Calculated properties

Formula  Case  Theory  Remark  Result
wurtzite-type AlN with indium substituted on 8.33% of the cation sites  (0001) epitaxial film, +3% biaxial strain, alloy modeled by one Al$_{44}$In$_{4}$N$_{48}$ SQS  DFT (r2SCAN)  not checked against measurements  piezoelectrically stiffened longitudinal sound velocity along the c axis 9.66 km/s
α-aluminum(III) oxide  N-N pair (N$_{\mathrm{O}}$–N$_{\mathrm{O}}$), charge +2, spin 1, about C1 symmetry, nucleus: N with 1 N at 1.28 Å and 3 Al at 1.94 to 2.25 Å, part of the defect and with the most spin  hybrid DFT (HSE06)  -  nitrogen-14 hyperfine interaction tensor eigenvalue closest to zero -12.3 MHz; intermediate-magnitude principal value of the ¹⁴N hyperfine tensor 12.8 MHz; ¹⁴N HFC tensor principal value of greatest magnitude 30.1 MHz; core-polarization contribution to the ¹⁴N isotropic hyperfine coupling constant -21.6 MHz